- GaIn₂Sc₃N₆ [Amm2, No. 38], neutral N vacancy (VN) (site 6 of 6), 24-atom cell, chemical potentials of the pure elements: SevenNet-0+D3(BJ) (machine-learned potential) formation enthalpy 3.3 eV
- Sn₅La₈Te [I-4, No. 82], neutral Sn vacancy (VSn) (site 2 of 2), 28-atom cell, chemical potentials of the pure elements: PBEsol formation enthalpy 3.0 eV